Formula, Symmetry, Method, Result
C3CaN10Si4, "P2, monoclinic", PBE0, electronic dielectric constant 3.19; frequency of the lowest Γ-point optical mode -15 1/cm; wavenumber of the highest vibrational mode at the Brillouin zone center with TO–LO splitting 2502 1/cm
V2WO6, P42/mnm, "HSE06, on the structure from r²SCAN+U", electronic dielectric constant 6.14
BaO6RbTaTi, "R3m, rhombohedral", DFT (r2SCAN), electronic dielectric constant 5.02; frequency of the lowest Γ-point optical mode 134 1/cm; wavenumber of the highest vibrational mode at the Brillouin zone center with TO–LO splitting 832 1/cm; mean infrared-active phonon frequency 200 1/cm
YTiTaO6, P312, r²SCANh, electronic dielectric constant 4.38; frequency of the lowest Γ-point optical mode -29 1/cm; wavenumber of the highest vibrational mode at the Brillouin zone center with TO–LO splitting 774 1/cm